crystal  space group  case  observed  method  remark  surface energy γ [J m⁻²]
bcc Ta  -  (311) face, slab thickness = 5.4 Å  Ta (Im-3m): mean surface energy 2.5 J/m² (at the melting point)  r²SCAN  -  3.0
intermetallic Au4Cu  I4/mmm, No. 139  (101) face, slab thickness = 11.3 Å  Cu0.2Au0.8 (alloy): mean surface energy 1.14 J/m² (1123 K)  r2SCAN+SOC  doubtful: it includes the strain energy of another functional's geometry  1.2
LaCuAlSi2  I-4m2  (100) surface, 8.1 Å film  -  r²SCAN  -  1.1
Ga3InPSb3  P1, No. 1  (010) face, slab thickness = 6.4 Å  -  PET-OMAD-S (machine-learned potential)  -  0.5
intermetallic Mg4Cu5Zn  P4/mmm, No. 123  (110) face, slab thickness = 4.4 Å  -  vdW-DF2  doubtful: it includes the strain energy of another functional's geometry  0.9
intermetallic TiPt2CuAl2  P2/m, No. 10  (110) face, slab thickness = 3.8 Å  -  PET-OMat-S (machine-learned potential)  -  1.1
hcp Sn  P63/mmc  (0001) surface, 10.7 Å film  Sn (phase not stated): mean surface energy 0.685 J/m² (at high temperature, zero creep)  HSE  doubtful: it includes the strain energy of another functional's geometry  0.4
strontium iridium silicide (SrIrSi)  P213, No. 198  (001) face, slab thickness = 12.9 Å  -  PET-MAD-S 1.6 (machine-learned potential)  -  1.3
intermetallic MgZr2Pt  P4mm, No. 99  (110) face, slab thickness = 4.7 Å  -  mBEEF  doubtful: it includes the strain energy of another functional's geometry  1.4
intermetallic PdNiIn3  P-3m1, No. 164  (10-10) face, slab thickness = 7.7 Å  -  PET-OMat-S (machine-learned potential)  -  1.0
L12 ZnCu3  -  (111) face, slab thickness = 8.4 Å  -  DFT-LDA  doubtful: it includes the strain energy of another functional's geometry  1.6
intermetallic CaPdNiAl5  Imm2, No. 44  (100) face, slab thickness = 9.8 Å  -  SevenNet-0 (machine-learned potential)  -  1.0
intermetallic HfPd2Ag  P4/mmm, No. 123  (110) face, slab thickness = 9.6 Å  -  N12  doubtful: it includes the strain energy of another functional's geometry  1.5
intermetallic MgIrRhAl  F-43m, No. 216  (110) face, slab thickness = 10.7 Å  -  GGA-PBEsol  -  2.2
yttrium bismuth telluride (Y2BiTe)  R-3m, No. 166  (11-20) face, slab thickness = 10.9 Å  -  HSE  doubtful: it includes the strain energy of another functional's geometry  0.8
V3PO7  R3m, No. 160  (11-20) face, slab thickness = 12.0 Å  -  SevenNet-l3i5 (machine-learned potential)  -  1.3